Calculated properties

According to r2SCAN, a neutral S vacancy (site 1 of 5) in Mo3ReS5Se3 (Cm) (24-atom cell, from the pure elements) (remark: doubtful: it includes the strain energy of another functional's geometry) has a formation energy of 3.14 eV.
At the PBEsol+DMFT level, the orthorhombic Cr₅Co (100) surface (Cmmm) (4.0 Å film) shows a largest lasting moment of a d shell in the paramagnet of 1.387 μB, a largest instantaneous moment of a d shell of 2.464 μB and a mass enhancement of the quasiparticles of 1.964.
According to PBEsol, tetragonal TiMoCu (P4/nmm) has a formation energy of -0.17 eV per atom.
According to r2SCAN, the Fe(Bi) (q = 0) defect in rhombohedral Bi₂FeAlO₆ (R3̄) (40-atom cell) (remark: not the ground state) has a mean outward shift of the defect site's first shell of neighbours of -0.160 Å and a largest shift of a host atom of 0.355 Å.
According to HSE06, the (10-11) surface of Cr2InCl6 (P-31m) (12.7 Å film) (remark: doubtful) has an electron affinity of 5.19 eV.
At the r2SCAN level, tetragonal K₂RuCl₄Br₂ (I4/mmm) shows a formation energy of -1.40 eV per atom.
According to r2SCAN+SOC, K2NaIrH6 (Fm-3m) has a volume of 12.9 Å³ per atom.
According to r2SCAN, the Si(Ge) (q = 0) defect (site 5 of 12) in monoclinic ordered Ge₀.₇₅Si₀.₂₅ (Cm) (64-atom cell) has a mean outward shift of the defect site's first shell of neighbours of -0.035 Å and a largest shift of a host atom of 0.043 Å.
According to r2SCAN+D3(BJ), the V(Pt) (q = 0) defect in tetragonal RuPtO₄ (I4₁md) (24-atom cell) has a density of states within about 0.4 eV of the Fermi level of 0.519 states/eV per atom.
At the HSE06 level, tetragonal Hf₃Ru₂Pd (P4/mmm) (remark: doubtful: it includes the strain energy of another functional's geometry) shows a formation energy of -0.87 eV per atom.
According to rVV10, Te substituting for Se in 1T-VSe2 (P-3m1) (1 in 18) has a lattice constant a of 3.438 Å, a lattice constant c of 6.141 Å, a mean distance from the doped site to its 3 nearest neighbours of 2.788 Å and a change in volume per atom of 0.648 %.
According to HSE06, the (101) surface of Nb2Co (I4/mcm) (9.6 Å film) has a density of states within about 0.2 eV of the Fermi level of 0.741 states/eV per atom.
According to HISS, the orthorhombic FeCoNi (001) surface (Pnma) (3.7 Å film) has a density of states within about 0.2 eV of the Fermi level of 0.141 states/eV per atom, a spin polarisation near the Fermi level of 39.78 % and a largest spin moment on one atom of 3.388 μB.
According to r2SCAN, the V(Zn) (q = 0) defect (site 1 of 5) in triclinic HgZn₅Se₆ (P1) (24-atom cell) has a mean outward shift of the defect site's first shell of neighbours of -0.069 Å and a largest shift of a host atom of 0.140 Å.
According to r2SCAN, Re substituting for Mn in MnRh2Sb (I4/mmm) (1 in 8) has a density of states within about 0.4 eV of the Fermi level of 0.406 states/eV per atom, a spin polarisation near the Fermi level of 19.82 %, a net spin moment of the cell of 32.24 μB and a largest spin moment on one atom of 4.069 μB.
At the r2SCAN level, the Ni(In) defect in cubic indium nitride (F4̄3m) (12.5% Ni) shows a net spin moment of the cell of 3 μB and a largest spin moment on one atom of 1.786 μB.
According to r2SCAN+D3(BJ), a sheet of monoclinic CdZn₂Se₃ (P2₁/m) (1 layer) has a cleavage energy of 0.36 J/m².
According to r2SCAN, the rhombohedral CaZnSbH (112̄0) surface (R3̄m) (6.5 Å film) has a surface energy of 0.57 J/m².
At the r2SCAN level, the Fe(Ru) defect in cubic MnRu₂As (Fm3̄m) (1 in 16) shows a substitution energy of 0.59 eV.
According to LDA, the Pt(Cu) defect in tetragonal TiWNiCu (P4mm) (1 in 8) (remark: doubtful) has a net spin moment of the cell of 0.000 μB.
According to HSE06, the monoclinic Ni₇Al₃ (010) surface (C2/m) (7.3 Å film) has a computed band gap of 0.00 eV.
At the HSE06 level, monoclinic Cs₄Li₄SeS₃ (Cm) shows a computed band gap of 3.06 eV.
At the optPBE-vdW level, rhombohedral Sr₈SnPbO₁₂ (R3̄) shows a formation energy of -2.63 eV per atom.
At the HSE06 level, substitutional Na on the Sc site in rock-salt ScS (substituted fraction x = 1/16) (remark: doubtful: it includes the strain energy of another functional's geometry) shows a substitution energy of 0.35 eV.
According to PBEsol, the Sb(P) defect in tetragonal CaFeIrP₂ (I4̄m2) (1 in 10) (remark: doubtful: it relaxed to a cell whose proportions differ from the given one's by over 8%) has a substitution energy of 2.00 eV.
According to PBEsol, FeCo4PtNi6 (Immm) has a net magnetic moment of 1.16 μB per atom.
According to HSEsol, the rhombohedral ordered Mg₀.₂₅Hg₀.₇₅Te (112̄0) surface (R3m) (4.6 Å film) has a computed smallest direct gap of 2.239 eV.
At the WC level, Sr2Au2Bi (Cmmm) shows a density of states within about 0.2 eV of the Fermi level of 0.280 states/eV per atom.
At the r2SCAN+D3(BJ) level, the Sc(La) defect in monoclinic lanthanum zinc titanate (P2₁/c) (1 in 8) (remark: doubtful: the cell isn't fully relaxed) shows a substitution energy of 1.24 eV.
At the LDA level, tetragonal Fe₃Pt₂Pd₂Ni₃ (P4mm) (remark: doubtful: it includes the strain energy of another functional's geometry) shows a formation energy of 0.00 eV per atom.
At the HISS level, the hexagonal CrNi₅ (101̄0) surface (P6̄2m) (3.7 Å film) (remark: doubtful: it includes the strain energy of another functional's geometry) shows a surface energy of 1.19 J/m².
At the MS-B86bl level, Zn substituting for Al (6-fold site) in Ca2Al2O5 (Ima2) (1 in 8) (remark: doubtful: it includes the strain energy of another functional's geometry) shows a substitution energy of 5.83 eV.